Computed values

Crystal  Symmetry  System  Method  Remark  Result
YTiPt₆  P4/mmm  neutral platinum vacancy (next to 8 Pt, 2 Ti and 2 Y), supercell size: 32 atoms, reference: pure elements  r²SCAN  -  E_f 2.02 eV
FeGa₃  P4₂/mnm  mercury replacing gallium (3-fold site), substituted fraction x = 1/24  GGA-PBEsol  -  energy of substitution 1.23 eV
In₄P₂AsSb(112̄0)  P3m1  slab thickness = 10.7 Å  HISS  -  valence band maximum below the vacuum level 5.35 eV
CdCl₂  R3̄m  atomically thin sheet, 2-layer  HSE06@PBE  -  CBM depth below vacuum 3.82 eV
AgIn₅  -  film, in (010) orientation,, approximately 13 Å thick  WC  -  WF 4.24 eV
In₃Al₂N₃As₂  Cm  neutral lithium interstitial, supercell size: 30 atoms, reference: pure elements  r2SCAN+SOC  doubtful: it includes the strain energy of another functional's geometry  E_f 0.01 eV
Nb₄InC₂P  P6̄m2  -  rev-vdW-DF2  -  electronic density of states near the Fermi level (within about 0.4 eV) 0.413 states/eV per atom
Y₂Se₂Te  Immm  antimony replacing tellurium, substituted fraction x = 1/7  r²SCAN  -  calculated largest Eg near the Fermi energy 0.818 eV; calculated energy gap between occupied and unoccupied states 0.818 eV
ZrTiSn(100)  P4/nmm  slab thickness = 9.9 Å  r2SCAN+SOC  -  WF 3.92 eV
LiCrSe₂(112̄0)  R3̄m  slab thickness = 7.3 Å  HISS  doubtful: it includes the strain energy of another functional's geometry  surface energy γ 0.85 J/m^2
YCu₄Al₂(101)  I4/mmm  slab thickness = 4.0 Å  HSE  -  electronic density of states near the Fermi level (within about 0.2 eV) 0.355 states/eV per atom
CoCuAl₃  R3m  -  HSE  -  electronic density of states near the Fermi level (within about 0.2 eV) 0.261 states/eV per atom; spin polarisation near the Fermi level -9.58 %; largest on-site spin moment 1.867 Bohr magnetons
NaBaZrNbO₆  F4̄3m  neutral oxygen self-interstitial, supercell size: 30 atoms, reference: pure elements  GGA-PBEsol  -  E_f 2.88 eV
Sc₂Sb₂STe₅  -  atomically thin sheet  r²SCAN  -  a-axis lattice constant 4.090 Å; lattice parameter b 7.451 Å; ⟨dNN⟩ 2.766 Å; separation of the outermost nuclei along the surface normal 7.060 Å; Sb–neighbour distance averaged over the 6 closest atoms 3.112 Å
In₅Ga₂P₃Sb₄  Cm  mercury replacing indium (site 3 of 5), substituted fraction x = 1/15  r2SCAN+SOC  doubtful: it includes the strain energy of another functional's geometry  energy of substitution 0.72 eV
Cr₂RhN  P6̄m2  neutral nitrogen vacancy, supercell size: 36 atoms, reference: pure elements  r²SCAN  -  E_f 2.90 eV
NbRu₃Ni₂Al₄(010)  Amm2  slab thickness = 6.3 Å  HISS  -  WF 4.82 eV
TiRhPdGa  I4̄m2  lead replacing gallium, substituted fraction x = 1/8  r²SCAN  -  a-axis lattice constant 4.006 Å; cell parameter along the c axis 7.314 Å; mean distance between the dopant and its 12 nearest neighbours 2.836 Å; relative change in volume per atom 2.046 %
MgSc₂CSb  P2/m  silicon replacing carbon, substituted fraction x = 1/6  vdW-DF-C09  doubtful: it includes the strain energy of another functional's geometry  energy of substitution 2.24 eV
SnGe₂Si₃N₈  Pm  chromium replacing germanium (site 1 of 2), substituted fraction x = 1/4  GGA-PBEsol  -  cell spin magnetic moment 2 Bohr magnetons; largest on-site spin moment 1.766 Bohr magnetons
Li₂SrSe₂  P3̄m1  -  SOGGA  -  calculated largest Eg near the Fermi energy 2.744 eV; calculated energy gap between occupied and unoccupied states 2.744 eV
Fe2Pt4Ni5  C2/m  neutral Ni vacancy (next to 3 Fe, 5 Ni and 4 Pt), 33-atom cell  r²SCAN  -  electronic density of states near the Fermi level (within about 0.4 eV) 0.792 states/eV per atom; spin polarisation near the Fermi level -54.03 %; cell spin magnetic moment 33.84 Bohr magnetons; largest on-site spin moment 3.357 Bohr magnetons
MnRu₂As  Fm3̄m  neutral hydrogen interstitial, supercell of 32 atoms  r²SCAN  -  electronic density of states near the Fermi level (within about 0.4 eV) 0.486 states/eV per atom; spin polarisation near the Fermi level 86.68 %; cell spin magnetic moment 33 Bohr magnetons; largest on-site spin moment 3.720 Bohr magnetons
GaAl₃As₂Sb₂  Cm  -  HSE  -  calculated band gap 1.11 eV
φ-AgIn₂(100)  -  slab thickness = 10.2 Å  vdW-DF-cx  -  WF 3.79 eV
Sc2BiS  R-3m  -  MACE-MPA-0 (machine-learned potential)  -  Voigt–Reuss–Hill shear modulus 36.55 GPa; Hill-averaged Young's modulus 94.50 GPa; elastic tensor component C11 110.8 GPa; elastic tensor component C12 43.02 GPa; elastic tensor component C13 65.31 GPa; elastic tensor component C33 123.5 GPa
MgCd2STe2  P3m1  -  r²SCAN  -  calculated largest Eg near the Fermi energy 0.925 eV; calculated energy gap between occupied and unoccupied states 0.925 eV
SrAuP(100)  Immm  slab thickness = 6.4 Å  SOGGA  -  electronic density of states near the Fermi level (within about 0.2 eV) 0.326 states/eV per atom
Sc₄C₂SbP  P6̄m2  neutral antimony self-interstitial, supercell of 32 atoms  r2SCAN+SOC  -  electronic density of states near the Fermi level (within about 0.4 eV) 0.200 states/eV per atom
AgC₄N₃  Ima2  atomically thin sheet, 1L  r2SCAN+D3(BJ)  -  valence band maximum below the vacuum level 5.99 eV
Pt₇Cu  Fm3̄m  iron replacing platinum (next to 12 Pt), substituted fraction x = 1/28  TM  doubtful  cell spin magnetic moment 4.013 Bohr magnetons
CaYIr2Ga  Imm2  (010) surface, 8.6 Å film  GGA-PBEsol  -  calculated band gap 0.00 eV